Simulation summary

aqueous oxidation of the Si-Si bond of SiH2-SiH2 in the ring SiH2(SiH2)4 (a cluster model of amorphous silicon) by peracetic acid, microsolvated by 3 additional H2O, c(etchant) = 1 mol/L, oxidation in multiple steps | LC-ωPBE-D3(BJ)/SMD//B3LYP-D4 (remark: this method missed its lab check) | ΔG of the reactant complex vs. separated reactants (25 °C): 21.1 kJ/mol | free energy of the adduct intermediate relative to the isolated reactants at 25 °C: 100.6 kJ/mol | Gibbs free energy of TS2 (Si–O formation, Si–Si and O–O cleavage, H transfer) relative to the separated reactants at 25 °C: 122.0 kJ/mol | relative Gibbs energy of the post-reaction complex (25 °C, separated reactants as zero): -464.9 kJ/mol
the aqueous oxidation of the Si-H bond of Si-H on the dimer of a nine-atom cage cut from Si(100) and capped with H (a cluster model of silicon) by H2O2 with HF, 3 further explicit waters, etchant at 1 mol/L, its parts already together, one-step oxidation | PBE0-D3(BJ)/SMD//B3LYP-D4 (remark: this method missed its lab check) | ΔG of the reactant complex vs. separated reactants (25 °C): 19.8 kJ/mol | ΔG‡ vs separated reactants (Si–O and H–O formation, Si–H and O–O cleavage, transfer of 4 H, 25 °C): 125.2 kJ/mol | relative Gibbs energy of the post-reaction complex (25 °C, separated reactants as zero): -383.8 kJ/mol
Ge–N bond cleavage in GeF3-NH2 (a cluster model of an oxidized germanium nitride surface) by HF2⁻ in aqueous solution, associative attack at 1 molar etchant, with 3 more water molecules included explicitly | ωB97M-V/C-PCM//B3LYP-D4 (remark: this method missed its lab check) | ΔG of the reactant complex vs. separated reactants (25 °C): 35.9 kJ/mol | free energy of intermediate 1 (adduct) at 25 °C with respect to the separated reactants: -18.1 kJ/mol | relative Gibbs energy of TS2 (2 H transfers, 25 °C, separated reactants = 0): -13.7 kJ/mol | second-intermediate free energy referenced to the free reactants (adduct, 25 °C): -23.7 kJ/mol | free energy of the third transition state (3 hydrogen transfers) relative to the isolated reactants at 25 °C: -19.5 kJ/mol | relative free energy ΔG of the adduct INT3 at 25 °C with the separated reactants as reference: -52.0 kJ/mol
Ga–P oxidation reaction between HO2⁻ and the Ga(OH)2(H2O)–PH2 molecular cluster model of GaP in aqueous solution, microsolvated by 3 additional H2O, c(etchant) = 1 mol/L, oxidation in multiple steps | LC-ωPBE-D3(BJ)/SMD//B3LYP-D4 (remark: this method missed its lab check; includes the metal's uptake of water; the metal may hold too few waters) | ΔG of the reactant complex vs. separated reactants (25 °C): -51.0 kJ/mol | G(TS1) − G(separated reactants), P-O forms, O-O breaks, 2 H transfers, 25 °C: 78.0 kJ/mol | Gibbs energy of the intermediate relative to the separated reactants (with the bond whole and no new group other than water on the metal after the oxidant has split, 25 °C): -384.6 kJ/mol | free energy of the second transition state (Ga–P bond breaking and 2 hydrogen transfers) with respect to the isolated reactants at 25 °C: -334.3 kJ/mol
Si-O acid hydrolysis step in wet etching of Al silicate with aqueous H3O⁺ (cluster model Si(OH)3-OAl(OH)2(H2O)), associative attack at 1 molar etchant, with 3 more water molecules included explicitly | ωB97M-V/C-PCM//B3LYP-D4 (remark: this method missed its lab check; includes the metal's uptake of water; the metal may hold too few waters; forms with a further bridge, which can be much lower, were left out) | ΔG of the reactant complex vs. separated reactants (25 °C): -42.0 kJ/mol | free energy of intermediate 1 (adduct) at 25 °C with respect to the separated reactants: 26.4 kJ/mol | Gibbs free energy of the second transition state (H transfer) relative to the separated reactants at 25 °C: 36.1 kJ/mol | second-intermediate free energy referenced to the free reactants (adduct, 25 °C): 12.2 kJ/mol | G(TS3, Si-O breaking) − ΣG(isolated reactants) at 25 °C: 28.5 kJ/mol
the aqueous cleavage of the Si-O bond of Si-OH at a bridgehead of the cage Si(OSiH2O)3SiH (a cluster model of SiO2) by OH⁻, 3 further explicit waters, etchant at 1 mol/L, associative path | PBE0-D3(BJ)/SMD//B3LYP-D4 (remark: this method missed its lab check) | ΔG of the reactant complex vs. separated reactants (25 °C): -15.4 kJ/mol | first transition-state free energy with respect to infinitely separated reactants (silicon–oxygen bond formation and hydrogen transfer, 25 °C): 51.4 kJ/mol | free energy of the adduct intermediate relative to the isolated reactants at 25 °C: 9.7 kJ/mol | G_rel(TS2) at 25 °C (Si–O bond rupture, isolated reactants = 0): 56.3 kJ/mol | relative Gibbs energy of the post-reaction complex (25 °C, separated reactants as zero): -16.1 kJ/mol
the aqueous oxidation of the Si-H bond of Si(OSiH3)(SiH3)2-H (a cluster model of silicon's native oxide) by ClO⁻, 3 further explicit waters, etchant at 1 mol/L, multistep oxidation | PBE0-D3(BJ)/SMD//B3LYP-D4 (remark: this method missed its lab check) | ΔG of the reactant complex vs. separated reactants (25 °C): 30.8 kJ/mol | free energy of the adduct intermediate relative to the isolated reactants at 25 °C: 26.7 kJ/mol | Gibbs energy of TS II relative to the separated reactants, H–O bond formation, Si–H bond cleavage and O–Cl bond cleavage, 25 °C: 55.9 kJ/mol | relative Gibbs energy of the post-reaction complex (25 °C, separated reactants as zero): -387.9 kJ/mol
HF attack on cluster-modeled low-k organosilicate (Si(OH)3-CH3) in water with Si-C bond rupture, 1 extra explicit H2O, etchant concentration 1 mol/L, stepwise via adduct | r2SCAN-D4/SMD//B3LYP-D4 (remark: this method missed its lab check) | ΔG of the reactant complex vs. separated reactants (25 °C): 13.3 kJ/mol | ΔG_TS1 relative to the sum of the isolated reactants (Si–F bond making, T = 25 °C): 163.0 kJ/mol | free energy of the adduct intermediate relative to the isolated reactants at 25 °C: 140.6 kJ/mol | ΔG of TS2 vs. separated reactants (Si–C cleavage + H transfer, 25 °C): 144.8 kJ/mol | relative Gibbs energy of the post-reaction complex (25 °C, separated reactants as zero): -97.7 kJ/mol
water attack facilitated by H2SO4(aq) on the SiN_x model cluster Si(NHSiH3)2(OH)-NHSiH3 with rupture of the Si–N bond, explicit solvation by 3 extra waters, 1 molar etchant in preassociated form, associative channel | ωB97M-V/C-PCM//B3LYP-D4 (remark: this method missed its lab check) | ΔG of the reactant complex vs. separated reactants (25 °C): 1.9 kJ/mol
wet-chemical scission of the organosilicate low-k model compound Si(OH)2F–CH3 at its Si–C bond by two molecules of HF in aqueous medium, explicit solvation by 3 extra waters, 1 molar etchant in preassociated form, associative channel | PBE0-D3(BJ)/SMD//B3LYP-D4 (remark: this method missed its lab check) | ΔG of the reactant complex vs. separated reactants (25 °C): 14.9 kJ/mol | ΔG_TS1 relative to the sum of the isolated reactants (Si–F bond making, T = 25 °C): 59.2 kJ/mol | free energy of intermediate 1 (adduct) at 25 °C with respect to the separated reactants: 41.1 kJ/mol | Gibbs energy at 25 °C of the 2nd TS (Si–F bond formation, 2 hydrogen transfers) minus that of the separated reactants: 103.9 kJ/mol | second-intermediate free energy referenced to the free reactants (adduct, 25 °C): 42.4 kJ/mol | ΔG of TS3 relative to separated reactants (Si–C bond breaking, H transfer, 25 °C): 144.5 kJ/mol
the aqueous cleavage of the Si-C bond of SiF3-CH3 (a cluster model of a low-k organosilicate) by water, 6 further explicit waters, in pure water, associative path | ωB97M-V/C-PCM//B3LYP-D4 (remark: this method missed its lab check) | ΔG of the reactant complex vs. separated reactants (25 °C): 30.8 kJ/mol | ΔG_TS1 relative to the sum of the isolated reactants (Si–O bond making, T = 25 °C): 38.3 kJ/mol | free energy of intermediate 1 (adduct) at 25 °C with respect to the separated reactants: 40.1 kJ/mol | second-intermediate free energy referenced to the free reactants (adduct, 25 °C): 33.2 kJ/mol | ΔG of TS3 relative to separated reactants (Si–C bond breaking, H transfer, 25 °C): 149.3 kJ/mol | relative Gibbs energy of the post-reaction complex (25 °C, separated reactants as zero): -56.7 kJ/mol
aqueous acid attack by H3O⁺ on cluster-modeled low-k organosilicate (Si(CH3)(OH)2-OSiH3) with hydrolytic Si-O bond rupture, associative attack at 1 molar etchant, with 4 more water molecules included explicitly | r2SCAN-D4/SMD//B3LYP-D4 (remark: this method missed its lab check; probably too high, as the hydronium must stay beside the bond) | ΔG of the reactant complex vs. separated reactants (25 °C): 15.8 kJ/mol | free energy of the adduct intermediate relative to the isolated reactants at 25 °C: 79.0 kJ/mol | Gibbs free energy ΔG at 25 °C of the second transition state, in which the Si–O bond breaks and H is transferred, referenced to infinitely separated reactants: 78.0 kJ/mol | relative Gibbs energy of the post-reaction complex (25 °C, separated reactants as zero): 36.5 kJ/mol
wet-etch step in which aqueous OH⁻ breaks the Ge-H bond of SiGe (modeled as the cluster Ge(GeH3)(SiH3)2-H), 1 M etchant, +3 explicit H2O, direct reaction, no adduct formed | PBE0-D3(BJ)/SMD//B3LYP-D4 (remark: this method missed its lab check) | ΔG of the reactant complex vs. separated reactants (25 °C): 32.1 kJ/mol | transition-state Gibbs energy with respect to the separated reactants at 25 °C (Ge-O bond forming, Ge-H bond breaking, hydrogen transfer): 129.1 kJ/mol | relative Gibbs energy of the post-reaction complex (25 °C, separated reactants as zero): 31.3 kJ/mol
the aqueous cleavage of the Ge-O bond of Ge(OH)F2-OSiH3 (a cluster model of SiGe's oxide) by F⁻, 3 further explicit waters, etchant at 1 mol/L, associative path | PBE0-D3(BJ)/SMD//B3LYP-D4 (remark: this method missed its lab check) | ΔG of the reactant complex vs. separated reactants (25 °C): 15.0 kJ/mol | ΔG_TS1 relative to the sum of the isolated reactants (Ge–O bond making, T = 25 °C): 17.1 kJ/mol | free energy of intermediate 1 (adduct) at 25 °C with respect to the separated reactants: -9.2 kJ/mol | second-intermediate free energy referenced to the free reactants (adduct, 25 °C): -27.2 kJ/mol | Gibbs free energy change from the separate reactants to transition state 3 (forming the Ge–F bond and transferring H) at 25 °C: 12.0 kJ/mol | relative free energy ΔG of the adduct INT3 at 25 °C with the separated reactants as reference: 4.2 kJ/mol
the aqueous cleavage of the Si-Si bond of SiH(NH2)2-SiH3 (a cluster model of silicon-rich nitride) by F⁻, 3 further explicit waters, etchant at 1 mol/L, associative path | PBE0-D3(BJ)/SMD//B3LYP-D4 (remark: this method missed its lab check) | ΔG of the reactant complex vs. separated reactants (25 °C): 32.3 kJ/mol | ΔG_TS1 relative to the sum of the isolated reactants (Si–F bond making, T = 25 °C): 46.5 kJ/mol | free energy of intermediate 1 (adduct) at 25 °C with respect to the separated reactants: 32.7 kJ/mol | ΔG‡ of TS2 (Si–Si scission, 25 °C) measured from the separated reactants: 55.8 kJ/mol | relative Gibbs energy ΔG of INT2 (bond cleaved, incoming group bound to the central atom, 25 °C, separated reactants as zero): 39.3 kJ/mol | ΔG(TS3, H transfer) vs. separated reactants at 25 °C: 58.8 kJ/mol
SiGe oxide etching by HF2⁻(aq) (cluster Ge(OH)3-OSiH3, Ge-O bond broken), associative attack at 1 molar etchant, with 4 more water molecules included explicitly | PBE0-D3(BJ)/SMD//B3LYP-D4 (remark: this method missed its lab check) | ΔG of the reactant complex vs. separated reactants (25 °C): 2.4 kJ/mol | ΔG_TS1 relative to the sum of the isolated reactants (Ge–F bond making, T = 25 °C): 28.5 kJ/mol | free energy of the adduct intermediate relative to the isolated reactants at 25 °C: 10.5 kJ/mol | Gibbs free energy ΔG at 25 °C of the second transition state, in which the Ge–O bond breaks and H is transferred, referenced to infinitely separated reactants: 42.2 kJ/mol | relative Gibbs energy of the post-reaction complex (25 °C, separated reactants as zero): -4.5 kJ/mol